DFT results

compound  space group  theory  result
SrRuRhP$_2$  I$\bar{4}$m2, #119  r2SCAN  lightness (L*) 71; a* (CIELAB colour) 1; colour coordinate b* 4; chroma C* 4
Fe5Co4  I4/mmm  r2SCAN  formation energy per atom -0.2 eV/atom
Sr$_2$Ga  C2/m, #12  r2SCAN+rVV10  mean atomic volume 39 Å³ per atom
Pd$_4$CuGaP  P4/mmm, #123  r2SCAN  average Bader charge of Pd -0.19 e; average Bader charge of Cu 0.17 e; average Bader charge of Ga 0.61 e; average Bader charge of P -0.02 e
Cu2NpSb2O4Se2  C2/m  r2SCAN  magnetic moment 0.3 μB/atom
Pt$_2$Zn$_3$In$_2$  P6$_3$/mmc, #194  r2SCAN  C$_{abs}$/V of a small sphere in water (400–700 nm) 27 μm²/μm³; C$_{abs}$/V of a small sphere in water (700–1350 nm) 2.6 μm²/μm³
Ag$_2$In  Cmcm, #63  r2SCAN  ρλ product along the least favorable axis 11.3 ×10⁻¹⁶ Ω m²
La3Cr2N6  I4/mmm  r2SCAN  number of 2p electrons per nitrogen atom in filled states 3.9; band center ε_2p − E$_F$ of occupied N states -3.24 eV